monoclinic LiCoPO4 (C2/c) / r2SCAN+U / single-axis rms displacement u_rms (Li, 0 K): 0.089 angstrom / single-axis rms displacement u_rms (Co, 0 K): 0.041 angstrom / single-axis rms displacement u_rms (P, 0 K): 0.039 angstrom / single-axis rms displacement u_rms (O, 0 K): 0.055 angstrom
tetragonal MgGa2SiAs4 (I-42m) / r2SCAN / single-axis rms displacement u_rms (Mg, 0 K): 0.059 angstrom / single-axis rms displacement u_rms (Ga, 0 K): 0.044 angstrom / single-axis rms displacement u_rms (Si, 0 K): 0.048 angstrom / single-axis rms displacement u_rms (As, 0 K): 0.041 angstrom
zinc-blende BP (F-43m) / r2SCAN / single-axis rms displacement u_rms (B, 0 K): 0.051 angstrom / single-axis rms displacement u_rms (P, 0 K): 0.039 angstrom
triclinic Fe(N2H5)2(SO4)2 (P-1) / r2SCAN+U+rVV10 / single-axis rms displacement u_rms (Fe, 0 K): 0.046 angstrom / single-axis rms displacement u_rms (N, 0 K): 0.065 angstrom / single-axis rms displacement u_rms (H, 0 K): 0.137 angstrom / single-axis rms displacement u_rms (S, 0 K): 0.045 angstrom / single-axis rms displacement u_rms (O, 0 K): 0.066 angstrom
ZrCuSiAs-type LaMnAsO (P4/nmm) / r2SCAN / single-axis rms displacement u_rms (La, 0 K): 0.033 angstrom / single-axis rms displacement u_rms (Mn, 0 K): 0.046 angstrom / single-axis rms displacement u_rms (As, 0 K): 0.042 angstrom / single-axis rms displacement u_rms (O, 0 K): 0.057 angstrom
rhombohedral LaMg3As3 (R-3) / r2SCAN+rVV10 / single-axis rms displacement u_rms (La, 0 K): 0.036 angstrom / single-axis rms displacement u_rms (Mg, 0 K): 0.058 angstrom / single-axis rms displacement u_rms (As, 0 K): 0.042 angstrom
NbNiP (Pnma) / r2SCAN / single-axis rms displacement u_rms (Nb, 0 K): 0.033 angstrom / single-axis rms displacement u_rms (Ni, 0 K): 0.041 angstrom / single-axis rms displacement u_rms (P, 0 K): 0.043 angstrom
Bi4MgO9 (P2/c) / r2SCAN / single-axis rms displacement u_rms (Bi, 0 K): 0.030 angstrom / single-axis rms displacement u_rms (Mg, 0 K): 0.062 angstrom / single-axis rms displacement u_rms (O, 0 K): 0.062 angstrom
CaCrB3O7 (Cmme) / r2SCAN+U / single-axis rms displacement u_rms (Ca, 0 K): 0.052 angstrom / single-axis rms displacement u_rms (Cr, 0 K): 0.034 angstrom / single-axis rms displacement u_rms (B, 0 K): 0.049 angstrom / single-axis rms displacement u_rms (O, 0 K): 0.049 angstrom
rhombohedral Ba4Ir3NbO12 (R-3m) / r2SCAN / single-axis rms displacement u_rms (Ba, 0 K): 0.037 angstrom / single-axis rms displacement u_rms (Ir, 0 K): 0.025 angstrom / single-axis rms displacement u_rms (Nb, 0 K): 0.030 angstrom / single-axis rms displacement u_rms (O, 0 K): 0.057 angstrom
orthorhombic Zn2PdO4 (Imma) / r2SCAN / single-axis rms displacement u_rms (Zn, 0 K): 0.042 angstrom / single-axis rms displacement u_rms (Pd, 0 K): 0.029 angstrom / single-axis rms displacement u_rms (O, 0 K): 0.052 angstrom
orthorhombic CsAg4Cl7 (Immm) / r2SCAN+rVV10 / single-axis rms displacement u_rms (Cs, 0 K): 0.054 angstrom / single-axis rms displacement u_rms (Ag, 0 K): 0.048 angstrom / single-axis rms displacement u_rms (Cl, 0 K): 0.066 angstrom